Computed values

AM05 gives hcp Tm [P63/mmc] (remark: 4f moments left out) a spin moment per Tm atom of 0.00 Bohr magnetons. In the lab, it shows an ordered moment of 7 μB (hexagonal, for Tm, neutron diffraction).